Calculated properties

cubic zirconium(IV) carbide
functional: PBEsol
a: 4.671 Å
ρ_calc: 6.728 g cm⁻³
mean NN distance: 2.336 Å
average distance d_avg from Zr to the 6 nearest atoms: 2.336 Å
observed: a = 4.68 Å (fcc), density = 6.7 g/cm³ (fcc)